{"compound": "NaRa₂O₆Cl", "space_group": "Fm3̄m", "method": "LDA", "remark": "doubtful: it includes the strain energy of another functional's geometry", "formation energy from the elements [eV/atom]": -1.61}
{"compound": "Zr₄LiZn₃", "space_group": "P4/mmm", "method": "PET-OMat-S (machine-learned potential)", "formation energy from the elements [eV/atom]": -0.14}
{"compound": "YSc₂N", "space_group": "R3̄m", "method": "r²SCAN", "formation energy from the elements [eV/atom]": -0.98}
{"compound": "Fr2PbCl4", "space_group": "I4/mmm", "method": "PET-MAD-S 1.6 (machine-learned potential)", "formation energy from the elements [eV/atom]": -1.90}
{"compound": "Y₂IrPdC", "space_group": "P4/mmm", "method": "PET-OMat-S (machine-learned potential)", "formation energy from the elements [eV/atom]": -0.72}
{"compound": "Ba₃Bi₂", "space_group": "P3̄m1", "method": "PET-OMat-S (machine-learned potential)", "formation energy from the elements [eV/atom]": -0.88}
{"compound": "InGa₃PSb₃", "space_group": "Amm2", "method": "HSE06", "remark": "doubtful: it includes the strain energy of another functional's geometry", "formation energy from the elements [eV/atom]": -0.19}
{"compound": "Mn₅Pt", "space_group": "Cmmm", "method": "PET-OMat-S (machine-learned potential)", "formation energy from the elements [eV/atom]": -0.12}
{"compound": "Na2TeO3", "space_group": "P321", "method": "PBEsol", "formation energy from the elements [eV/atom]": -1.45, "observed": "Na2TeO3 (P21/c): formation enthalpy = -1003 kJ/mol, or -1.733 eV/atom"}
{"compound": "SnHgSe2", "space_group": "Pmmn", "method": "HSE06", "remark": "doubtful: it includes the strain energy of another functional's geometry", "formation energy from the elements [eV/atom]": -0.22}
{"compound": "V₅RuGe₂", "space_group": "P4̄m2", "method": "PET-OMAD-S (machine-learned potential)", "formation energy from the elements [eV/atom]": -0.44}
{"compound": "Ba₅Sb₂OSe", "space_group": "P4/mmm", "method": "WC", "remark": "doubtful: it includes the strain energy of another functional's geometry", "formation energy from the elements [eV/atom]": -1.61}
{"compound": "Ta3MoGe2C2", "space_group": "P3m1", "method": "r2SCAN+SOC", "formation energy from the elements [eV/atom]": -0.44}
{"compound": "Ca₂Mn₄PbGe₃", "space_group": "Amm2", "method": "PET-OMat-S (machine-learned potential)", "formation energy from the elements [eV/atom]": -0.20}
{"compound": "AuHg₂AlS₄", "space_group": "I4̄2m", "method": "SCAN", "remark": "doubtful: it includes the strain energy of another functional's geometry", "formation energy from the elements [eV/atom]": -0.44}
{"compound": "PdAgN₂", "space_group": "R3̄m", "method": "MACE-MPA-0 (machine-learned potential)", "formation energy from the elements [eV/atom]": 1.00}